Simulation summary

L12 TaCo₃ (Pm3̄m), +3% axial strain along [111] at fixed cross-section by LAK -> density of states within about 0.2 eV of the Fermi level 0.622 states/eV per atom, mean Fermi velocity 2.956 10⁵ m/s
TaMnIr₂ (Pmmm) by DFT (PBEsol) (remark: not the ground state) -> longest distance from Mn to its first shell of neighbours 2.746 Å